First-principles data

Task: estimate the rev-vdW-DF2 result for RhF adsorbed on Rh(111) precovered with 4.0 I per nm² (1.01 nm² cell).
Answer: net Bader charge on the adsorbate -0.24 e, work function change on adsorption 0.54 eV and highest harmonic wavenumber of the adsorbate 527 cm-1

Q: What does ωB97M-V//ωB97X-D3(BJ) give for the splitting of a free Al(CF₃)Cl₂ molecule into neutral Al(CF₃)Cl and Cl fragments (remark: not checked against measurements)?
A: The bond dissociation energy at 0 K is 5.05 eV.